r2SCAN+U run on Li7CuFe2O10 (C2) finished: volume = 8.2 Å^3/atom
r2SCAN meta-GGA run on NbLuBa₂O₆ (C2/m) finished: volume = 14.7 Å^3/atom